In2Ga2PAs3 in P3m1, at 2 GPa; DFT (PBEsol) (remark: without LO-TO splitting); top zone-centre optical mode 331 cm-1
rhombohedral Mo2Si3C5 in R3m, No. 160, +1% biaxial strain in the (0001) plane; DFT (PBEsol) (remark: without LO-TO splitting); top zone-centre optical mode 822 cm-1
tetragonal YHf2N3 in I4/mmm, No. 139; PET-MAD-S 1.6 (machine-learned potential) (remark: without LO-TO splitting); top zone-centre optical mode 523 cm-1
tetragonal LiBa4CuC2O10 in I-42m, No. 121, +1.5% uniaxial strain along [100], other dimensions held; DFT (r2SCAN) (remark: without LO-TO splitting); top zone-centre optical mode 1453 cm-1
tetragonal BaCaCu in I4mm, No. 107; PET-OMAD-S (machine-learned potential) (remark: without LO-TO splitting); top zone-centre optical mode 155 cm-1
ZrPt2Cu in I4/mmm; SevenNet-0 (machine-learned potential) (remark: without LO-TO splitting); top zone-centre optical mode 170 cm-1
monoclinic CoAlSi in P21/m, No. 11, at 6 GPa; DFT (r2SCAN) (remark: without LO-TO splitting); top zone-centre optical mode 486 cm-1
tetragonal SrPdCuGe2 in I-4m2, No. 119, at 16 GPa; DFT (PBEsol) (remark: without LO-TO splitting); top zone-centre optical mode 276 cm-1